Q: What does DD-r2SCAN give for interstitial Ag in alpha-quartz SiO2 [P3221] (net spin 0 μB at charge +1 and 1 μB at charge 0) (remark: one charge is never the lowest (negative U); one vibration describes it poorly; such values missed their lab check)?
A: The Huang Rhys factor (charge +1, from the geometry of charge 0) is 160, the effective phonon energy (charge +1, along the +1/0 configuration coordinate) is 14 meV, the Huang Rhys factor (charge 0, from the geometry of charge +1) is 82, the effective phonon energy (charge 0, along the +1/0 configuration coordinate) is 13 meV, the emission width at 0 K (electron capture at charge +1) is 0.49 eV and the emission width at 0 K (hole capture at charge 0) is 0.59 eV.

Q: What does harmonic transition-state theory on RPBE//rev-vdW-DF2 give for the dissociation of adsorbed N2H4 into adsorbed NH2NH and H on F-precovered Mo(110) (10.7 F atoms per nm²) (1.12 nm² cell) (remark: the layer has a lower arrangement that the search missed; the layer rearranges into a higher form than its reference, and a lower one may exist)?
A: The log10 of the forward rate constant in s⁻¹ (200 °C) is 0.7, the log10 of the forward rate constant in s⁻¹ (300 °C) is 2.9, the log10 of the forward rate constant in s⁻¹ (400 °C) is 4.4 and the log10 of the backward rate constant in s⁻¹ (300 °C, per site at unit coverages) is -3.2.

Q: What does r2SCAN with semicore states give for a Ga atom (bonded to 4 O at 1.79 to 1.90 Å) in am-InGaZnO4 (defect-free, quenched sample 3) (remark: such values missed their lab check; a learned potential made the glass)?
A: The quadrupole coupling C_Q of ⁷¹Ga is -15.7 MHz.

Task: estimate the rev-vdW-DF2 result for CCHCCHC on Ru(0001).
Answer: shortest bond from adsorbate C to surface Ru 2.00 Å, C-C bond length within the adsorbate 1.47 Å and C-H bond length within the adsorbate 1.10 Å

Task: estimate the r2SCAN on r2SCAN+rVV10 geometries result for an isolated slab with 8 metal-atom layers built from bulk ferroelectric Pca21 HfO2 in the (110) orientation (polar axis c, with 1 NH3 taken up on each face per 36 Å² cell) (remark: not checked against measurements).
Answer: surface energy (mean of both faces, relative to the crystal and free NH3 at 0 K) 1.13 J/m2, energy relative to the bulk monoclinic (P21/c) phase and free NH3 at 0 K 382.4 meV per cation, energy of the crystal that it was cut from relative to the bulk monoclinic (P21/c) phase 61.7 meV per cation and energy change from the bare film (per NH3 taken up, negative if favorable) -1.585 eV